Computed values

monoclinic HfO₂, native hafnium interstitial, net spin moment: 0 μB for charge +4, 1 μB for charge +3
functional: DD-r²SCAN
remark: an unsure charge correction; from an extrapolated curve; such barriers missed their lab check, and real ones can be far lower
classical barrier for electron capture at charge state +4 (configuration-coordinate diagram): 1.22 eV